DFT results

Within GGA-PBEsol, ordered Si0.5Ge2.5N4 (Pm) (uniaxial strain ∥ [010]: -1.5%) is found to have an electron effective mass m* of 0.30 m_0.
ZnN2O6 (Pa-3) (-3% biaxial strain in the (110) plane) was studied in GGA-PBEsol, where its electron effective mass m* equals 6.55 m_0.